Q: What does PBEsol give for TaPt₂ (Immm)?
A: The transverse speed of sound in a polycrystal is 2.454 km/s and the elastic Debye temperature is 327.4 K.

Q: What does HSE06+D3(BJ) give for MgAl₂Se₄ (R-3m)?
A: The calculated band gap is 2.15 eV.

Q: What does PBEsol+U give for Li₅CuO₄ (C2/m) (remark: doubtful)?
A: The hole mass (harmonic mean over directions) is 2.999 m_e.

Task: estimate the PBEsol result for Na₂LaO₆I (R-3) (-1% biaxial strain parallel to (11-20)).
Answer: lowest optical phonon at the zone centre (negative if imaginary) 105.0 cm⁻¹, mean electronic relative permittivity 3.731 and long-wavelength refractive index (mean over directions) 1.932

Q: What does r²SCAN give for SrAg2GaGe (I4mm)?
A: The formation energy is -0.36 eV per atom.

Task: estimate the r²SCAN result for trigonal BaSi₂ (-2.25% (11-20) biaxial strain, out-of-plane dimension fixed).
Answer: density of states within about 0.2 eV of the Fermi level 0.318 states/eV per atom, mean Fermi velocity 5.788 10⁵ m/s, Drude plasma energy (mean over directions) 3.841 eV, energy relative to the unstrained cell 10.93 meV/atom and mean in-plane stress, positive in tension -3.155 GPa

Q: What does r²SCAN give for fergusonite LaNbO₄ (C2/c)?
A: The mean distance from the La site to its 8 nearest neighbours is 2.508 Å.

Q: What does PBEsol give for Mg₂GaSn (I4/mmm) (in the unit cell of Mg₂AlSn)?
A: The resistivity times mean free path, ρλ (in the basal plane) is 7.042 10⁻¹⁶ Ω m² and the resistivity times mean free path, ρλ (along c) is 9.267 10⁻¹⁶ Ω m².

Q: What does LDA give for SbSO (I4/mmm) (+2% [110] uniaxial strain)?
A: The density of states within about 0.2 eV of the Fermi level is 0.125 states/eV per atom.

Q: What does BEEF-vdW give for Sc₂ZnAl₃ (R-3m)?
A: The formation energy is -0.46 eV per atom.

Q: What does MS0 give for InAl₃PSb₃ (R3m)?
A: The calculated band gap is 0.75 eV.

Task: estimate the r²SCAN result for V₄GeTe₈ (F-43m).
Answer: net magnetic moment 0.58 μB per atom

Q: What does LAK give for CdMg₃Se₂STe (Cm) (remark: doubtful: it includes the strain energy of another functional's geometry)?
A: The formation energy is -1.20 eV per atom.

Task: estimate the SevenNet-l3i5+D3(BJ) (machine-learned potential) result for B4CO4 (I-4).
Answer: lowest optical phonon at the zone centre (negative if imaginary) 471.6 cm⁻¹

Q: What does HSE06 give for GdGaO3 (R-3c) (on the lattice of GdAlO3)?
A: The calculated band gap is 6.75 eV.

Task: estimate the rVV10 result for SrCaBi4O8 (Cm) (+2.4% biaxial strain in the (100) plane, other dimensions held).
Answer: calculated smallest direct gap 2.455 eV

Task: estimate the PET-OMAD-S (machine-learned potential) result for Al₄PAs₂Sb (P-42m) (remark: without LO-TO splitting).
Answer: highest zone-center phonon frequency 382 cm⁻¹

Task: estimate the PET-OMat-S (machine-learned potential) result for Be₅Pt (F-43m) (-3.6% biaxial strain parallel to (001)).
Answer: energy relative to the unstrained cell 33.94 meV/atom and mean in-plane stress, positive in tension -18.23 GPa

Task: estimate the HSE06 result for MgW₂Si₂ (P4/mbm).
Answer: lowest optical phonon at the zone centre (negative if imaginary) 117.8 cm⁻¹

Task: estimate the SevenNet-0 (machine-learned potential) result for BaSrMgWO₆ (F-43m).
Answer: volume 13.5 Å³ per atom

Task: estimate the PBEsol result for FrCuS (Cmcm).
Answer: shear modulus (Hill average) 6.35 GPa, Young's modulus (Hill average) 17.02 GPa, Poisson's ratio (Hill average) 0.341, longitudinal speed of sound in a polycrystal 2.241 km/s and transverse speed of sound in a polycrystal 1.101 km/s

Q: What does PBEsol give for TiNiSi₄ (R-3m) ([11-20] axis strained by +1.5%, remaining dimensions unchanged)?
A: The lowest optical phonon at the zone centre (negative if imaginary) is 146.7 cm⁻¹.

Task: estimate the PBEsol result for Sc2HfO (Cmmm).
Answer: formation energy -1.49 eV per atom

Task: estimate the HISS result for Pt₂AgAu (P2/m).
Answer: lowest optical phonon at the zone centre (negative if imaginary) 66.36 cm⁻¹

Q: What does BLYP give for PdAuNiSn₂ (P3m1) (+0.5% biaxial strain parallel to (10-10))?
A: The density of states within about 0.2 eV of the Fermi level is 0.403 states/eV per atom.

Task: estimate the r²SCAN+D3(BJ) result for Tl₂Ga₂Se₃Te (R3m).
Answer: lattice constant a 4.019 Å, lattice constant c 49.86 Å, density 6.520 g/cm³ and mean distance to the nearest neighbour 2.604 Å

Q: What does PBEsol give for SnB₂TiO₆ (R-3) (-0.8% biaxial strain parallel to (11-20))?
A: The energy relative to the unstrained cell is 0.990 meV/atom and the mean in-plane stress, positive in tension is -1.815 GPa.

Q: What does r²SCAN give for MgCd3SeTe3 (P3m1) (+0.75% uniaxial strain along [11-20]) (remark: without LO-TO splitting)?
A: The highest zone-center phonon frequency is 263 cm⁻¹.

Q: What does r²SCAN-L give for GaBi (P4/nmm) (in the unit cell of InBi)?
A: The density of states within about 0.4 eV of the Fermi level is 0.505 states/eV per atom.

Task: estimate the SevenNet-l3i5 (machine-learned potential) result for SrRuIrO₆ (P312).
Answer: elastic constant C44 26.02 GPa, Poisson's ratio (Hill average) 0.341, longitudinal speed of sound in a polycrystal 4.457 km/s, transverse speed of sound in a polycrystal 2.191 km/s and elastic Debye temperature 301.7 K

Q: What does r²SCAN+rVV10 give for HfPbSe3Te (P3m1) (+2.4% biaxial strain in the (0001) plane, other dimensions held)?
A: The density of states within about 0.2 eV of the Fermi level is 0.169 states/eV per atom, the energy relative to the unstrained cell is 11.20 meV/atom and the mean in-plane stress, positive in tension is 2.556 GPa.

Q: What does LDA (VWN) give for TiPtS2Se2 (P3m1) (-3% uniaxial strain along [1-100])?
A: The density of states within about 0.2 eV of the Fermi level is 0.195 states/eV per atom.